First-principles data

compound & space group & theory & lowest optical phonon at the zone centre (negative if imaginary) [cm⁻¹] \\
\hline
TaNbP$_2$ & P-6m2, no. 187 & PBEsol & 189.0 \\